Calculated properties

r2SCAN meta-GGA run on InGaZnO4 with an amorphous structure, O atom (bonded to 3 In and 1 Ga; 2.85 Å from the defect) at interstitial H (charge -1; as a hydroxyl; nearest metals Ga at 2.6 Å, Zn at 2.6 Å, Zn at 2.8 Å, In at 2.9 Å and In at 3.1 Å) (remark: not checked against measurements; a learned potential made the glass; metals trap two of the electrons, and in HSE06 such forms are almost never as stable as charge +1; without the cell's charged background, about 0.2 eV higher per unit of positive charge; with the core hole its sign may differ) finished: initial-state chemical shift of the O 1s binding energy from its mean in the defect-free film = 0.01 eV, defect-induced initial-state shift in the O 1s binding energy of the same atom = 0.12 eV